Simulation summary

Task: estimate the B3LYP-D4/C-PCM result for the second intermediate in the cleavage of the Sn–O bond of the SnO2 cluster model Sn(OH)3-OSn(OH)3 by HF2⁻ in aqueous solution (no further explicit waters, etchant at 1 mol/L, a path on which the metal first binds the new group; at this point: with the bond whole and a new group other than water on the metal).
Answer: Sn–O_LG distance (LG: leaving group) 1.976 Å

Q: What does DFT (r2SCAN) give for a Ga atom (with a share of the trapped electrons; neighbours O at 1.81, 1.88 and 1.89 Å; nearest metal Zn at 2.70 Å; 3.35 Å from the defect) at interstitial H (charge -1; as a hydroxyl; nearest metals Zn at 2.2 Å, Zn at 2.4 Å, Zn at 2.5 Å, In at 3.0 Å and In at 3.1 Å) in amorphous mixed oxide of indium, gallium and zinc in the atomic proportions 3:2:1 (remark: a learned potential made the glass; the structure isn't a minimum in HSE06; it may ionize in a larger cell; metals trap two of the electrons, and in HSE06 such forms are almost never as stable as charge +1)?
A: The sphere-projected s population difference for the same atom (defective minus defect-free) is 0.05.

Q: What does ωB97X-D3(BJ) give for gaseous CoCp(NCMe) (name: (acetonitrile)(cyclopentadienyl)cobalt) (remark: a ground state's spin is unsure)?
A: The Hirshfeld charge of the cobalt atom is 0.18 e, the Hirshfeld charge on the Cp ligand is -0.17 e, the Hirshfeld fragment charge, MeCN is -0.01 e, the Hirshfeld spin population on the Co atom is 1.90, the Hirshfeld spin population of the cyclopentadienyl (Cp) group is 0.14 and the Hirshfeld spin (n_α − n_β) on the MeCN ligand is -0.04.

Task: estimate the ωB97X-D3(BJ) result for the gas-phase ligand exchange SnH(CH3)3 + AlH3 → SnH2(CH3)2 + AlH2(CH3).
Answer: Δ_rS(298 K, 1 bar) 23.5 J/(mol K) and ΔZPE_rxn 0.7 kJ/mol

Q: What does r²SCAN+rVV10//rev-vdW-DF2 give for NO adsorbed on Ru(0001) precovered with 1.9 (Cp) per nm² (1.59 nm² cell) (remark: the same calculation in rev-vdW-DF2 missed its lab check on clean surfaces)?
A: The adsorption energy, with more negative values meaning stronger binding is -3.04 eV.

Task: estimate the rev-vdW-DF2 result for the reaction HI* → H* + I* on Rh(111) precovered with 1.3 hfac per nm² (1.57 nm² cell, hfac: hexafluoroacetylacetonate) (remark: this method missed its lab check on clean surfaces' barriers; any barrier to entering the layer is left out; the saddle is mainly another motion than the bond's breaking).
Answer: saddle-point energy with respect to the gaseous reactant -0.96 eV

Q: What does r²SCAN on HSE06 geometries give for lanthanum substituting for zirconium paired with carbon substituting for oxygen (LaZr–CO) in monoclinic ZrO2 (P21/c) (charge 0, spin 1/2, on the O site with 4 Zr at a mean 2.21 Å, about C1 symmetry, nucleus: Zr with 6 O at 2.03 to 2.22 Å and 1 C at 2.54 Å, 2.54 Å from the atom with the most spin) (remark: the isotropic part lacks core polarization; in a test radical the isotropic part was over 25% off the all-electron value)?
A: The anisotropic component (A∥ − A_iso)/2 of the ⁹¹Zr hyperfine tensor is -11.9 MHz.

Q: What does LAK ΔSCF on r²SCAN geometries give for a Zn atom (neighbours O at 2.02, 2.03, 2.06, 2.07 and 2.14 Å; nearest metal Ga at 2.72 Å) in amorphous mixed oxide of indium, gallium and zinc in the atomic proportions 1:4:1 (no defects, quench #5) (remark: not checked against measurements; a learned potential made the glass)?
A: The E_B(Zn 2p) − ⟨E_B(Zn 2p, defect-free film)⟩ is -0.42 eV.